DFT results

formula  system  method  remark  activation barrier relative to the adsorbed reactant [eV]
the reaction ScCp2Cl* → ScCpCl* + (Cp)* on Al/Sc-terminated Al3Sc(111) precovered with 2.5 (Cp) per nm²  2.03 nm² cell  RPBE//rev-vdW-DF2  an adsorbed state may be short-lived; the path may rise further; a lower path may have been missed; only an estimate, as no saddle converged; DFT didn't follow the whole path  1.92
the reaction CHNH* → CH* + NH* on Al/Cu-terminated θ-CuAl2(101)  -  rev-vdW-DF2  this method missed its lab check  1.31